First-principles data

Interstitial H at the Ga-core 90° Lomer dislocation in GaAs (gallium arsenide) (F-43m) (Burgers vector 1/2⟨110⟩, line along ⟨110⟩, glide plane (001), core structure: 5/7 ring, one defect per 16.0 Å of line) was studied in r2SCAN (remark: the crystal between the cell's cores is strongly sheared), where its shortest interatomic distance from H in the bulk crystal (charge state +1) equals 1.54 Å and its q_Löwdin(H), bulk, defect charge +1 equals -0.03 e.